Simulation summary

HSE06 (partly with r2SCAN force constants) + T-matrix predicts that N_C in C [Fd-3m, no. 227] (net charge -1 e) (remark: not checked against measurements; from a small supercell, whose images affect the defect strongly) has a lowest phonon scattering resonance frequency (sharp or broad) from phase-shift analysis of 15 THz. PBEsol (partly with r2SCAN force constants) + T-matrix gives Sb_Ga in α-Ga2O3 (uncharged) (remark: not checked against measurements) a lowest phonon scattering resonance frequency (sharp or broad) from phase-shift analysis of 3.0 THz. r2SCAN + T-matrix predicts that Zn_Si in 4H-SiC [P63mc, no. 186] (polytype 4H, h site of the Si sublattice, defect charge -2) (remark: not checked against measurements; the defect's scattering is probably a little low; a charged defect's resonance can depend on the cell's size) has a lowest phonon scattering resonance frequency (sharp or broad) from phase-shift analysis of 5.5 THz. r2SCAN + T-matrix gives Pd_Al in AlN (neutral defect with 3 unpaired electrons) (remark: not checked against measurements; leaves out scattering by the defect's spin or reorientation) a lowest phonon scattering resonance frequency (sharp or broad) from phase-shift analysis of 3.3 THz. HSE06 (partly with r2SCAN force constants) + T-matrix gives As_Ga in GaN (uncharged) (remark: not checked against measurements) a lowest phonon scattering resonance frequency (sharp or broad) from phase-shift analysis of 3.6 THz. HSE06 (partly with r2SCAN force constants) + T-matrix gives interstitial C in zinc-blende GeSi [F-43m] (ordered model, charge +1, 1 unpaired electron) (remark: not checked against measurements; leaves out scattering by the defect's spin or reorientation; from a small supercell, whose images affect the defect strongly; the real, disordered material conducts heat much less well) a lowest phonon scattering resonance frequency (sharp or broad) from phase-shift analysis of 2.1 THz. HSE06 (partly with r2SCAN force constants) + T-matrix predicts that Zr_Al in alpha-Al2O3 [R-3c, no. 167] (charge-neutral, 1 unpaired spin) (remark: not checked against measurements; leaves out scattering by the defect's spin or reorientation) has a lowest phonon scattering resonance frequency (sharp or broad) from phase-shift analysis of 4.2 THz. PBEsol (partly with r2SCAN force constants) + T-matrix gives As_Ga in GaP (uncharged) (remark: not checked against measurements; from a small supercell, whose images affect the defect strongly; the force constants are rough) a lowest phonon scattering resonance frequency (sharp or broad) from phase-shift analysis of 1.9 THz. PBEsol (partly with r2SCAN force constants) + T-matrix predicts that P on Zn's site in ZnInGaO4 [R3m] (ordered model, charge +3) (remark: not checked against measurements; the defect's scattering is probably a little low; a charged defect's resonance can depend on the cell's size; the real, disordered material conducts heat much less well) has a lowest phonon scattering resonance frequency (sharp or broad) from phase-shift analysis of 2.4 THz. r2SCAN + T-matrix gives As_Hf in monoclinic HfO2 [P21/c, no. 14] (net charge +1 e) (remark: not checked against measurements; the defect's scattering is probably a little low; a charged defect's resonance can depend on the cell's size; the host's anharmonic force constants fit less well than usual) a lowest phonon scattering resonance frequency (sharp or broad) from phase-shift analysis of 4.4 THz. PBEsol (partly with r2SCAN force constants) + T-matrix gives Nb on Si's site in diamond cubic Si [Fd-3m] (charge -1, 2 unpaired electrons) (remark: not checked against measurements; leaves out scattering by the defect's spin or reorientation; from a small supercell, whose images affect the defect strongly) a lowest phonon scattering resonance frequency (sharp or broad) from phase-shift analysis of 2.0 THz. PBEsol (partly with r2SCAN force constants) + T-matrix predicts that Ba_Zn in ZnO (uncharged) (remark: not checked against measurements) has a lowest phonon scattering resonance frequency (sharp or broad) from phase-shift analysis of 1.6 THz.